Compound; Symmetry; Case; Theory; Remark; Result
Rh (rhodium); #225; uniaxial strain ⊥ (100), zero transverse strain; RPBE; past the first instability in r2SCAN; "true tensile stress σ at ε = 30% 35.4 GPa; true tensile stress σ at ε = 33% 34.7 GPa"
RuF adsorbed on Ru/Si-terminated CsCl-type RuSi(110); -; -; rev-vdW-DF2; this method missed its lab check; energy of formation from Ru(s), HF(g) and H2(g) 0.88 eV